ZrVNi (Imma) was studied in r²SCAN, where its shortest V–V distance equals 2.43 Å, its V–Ni nearest-neighbor distance equals 2.55 Å and its Zr–Ni nearest-neighbor distance equals 2.89 Å.